Dy2Au3Ga5 (space group Cmc21), (151) surface
functional: r2SCAN
surface energy: 1.2 J/m²

(011̄2)-oriented Au₃₁AgS₁₆ surface (space group R3̄m)
functional: r2SCAN
remark: perhaps lowered by a distortion
surface energy: 0.5 J/m²

(201)-oriented Nb₃B₂ surface (space group P4/mbm)
functional: r2SCAN
surface energy: 2.9 J/m²

(11̄3)-oriented AgP₁₅ surface (space group P1̄)
functional: r2SCAN+rVV10
surface energy: 0.2 J/m²